Calculated properties

Within DFT (r2SCAN), ScPtIn2 in Cmcm is found to have an interband contribution to ε2 at 0.5 eV of 36, an interband contribution to ε2 at 0.75 eV of 23, an interband contribution to ε2 at 1 eV of 34, an interband contribution to ε2 at 1.25 eV of 36, an interband contribution to ε2 at 1.5 eV of 27 and an interband contribution to ε2 at 2 eV of 19. Within DFT (r2SCAN), MgAg5 in R32, #155 is found to have a Re εr at 633 nm wavelength of -21 and an imaginary relative permittivity (2nk) at 633 nm of 4.8. CoPd2F9 in C2, #5 was studied in hybrid DFT (HSE06), where its largest absolute integrated magnetization in any Co atomic sphere equals 2.65 μ_B and its largest absolute integrated magnetization in any Pd atomic sphere equals 0.34 μ_B. YTe in P-6m2, #187 was studied in r2SCAN+rVV10, where its E_form equals -1.57 eV/atom. Ca2MgSnN in P4/mmm, #123 was studied in DFT (r2SCAN), where its interband contribution to ε2 at 0.5 eV equals 13, its interband contribution to ε2 at 0.75 eV equals 11, its interband contribution to ε2 at 1 eV equals 7.0, its interband contribution to ε2 at 1.25 eV equals 3.8, its interband contribution to ε2 at 1.5 eV equals 1.9 and its interband contribution to ε2 at 2 eV equals 3.1. K2GeTeO6 in R3, #146 was studied in r2SCAN shifted to the HSE06 gap, where its n(0) equals 1.74, its ion-clamped dielectric constant equals 3.04, its index of refraction n for 589 nm light equals 1.77, its zero-frequency electronic birefringence Δn(0) equals 0.039, its optical anisotropy Δn (589 nm) equals 0.043 and its Abbe value equals 46. Within DFT (r2SCAN), PdPtCuIn in Pmmm, #47 is found to have a Fermi-level density of states of 0.21 per eV per atom. Within hybrid DFT (HSE06), Li4Y3AsS8 in R-3m, #166 is found to have a calculated electronic band gap of 2.62 eV. Hf2Zr3TiN6 in C2/m, #12 was studied in DFT (r2SCAN), where its Hf 5d partial density of states at the Fermi level per eV per Hf atom equals 0.33, its Zr 4d partial density of states at the Fermi level per eV per Zr atom equals 0.52, its Ti 3d partial density of states at the Fermi level per eV per Ti atom equals 1.11 and its N 2p partial density of states at the Fermi level per eV per N atom equals 0.11. Within DFT (r2SCAN), the 193Ir Mössbauer resonance in IrAsS in Pca21, #29 is found to have a chemical isomer shift of Ir relative to iridium metal of -0.42 mm/s. Y5Bi3 in Pnma, #62 was studied in r2SCAN+rVV10, where its worst-axis resistivity scaling figure of merit ρ0 × λ equals 157 ×10⁻¹⁶ Ω m². Tl4Nd3TmS8 in R-3m, #166 was studied in hybrid DFT (HSE06) (remark: 4f levels left out), where its calculated electronic band gap equals 2.02 eV.